compound, space group, functional, remark, formation enthalpy [eV atom⁻¹]
RhAgCu₄, "F-43m, No. 216", vdW-DF-cx, -, 0.11
CuSn, "P2/m, No. 10", DFT-HSE06, doubtful: it includes the strain energy of another functional's geometry, 0.16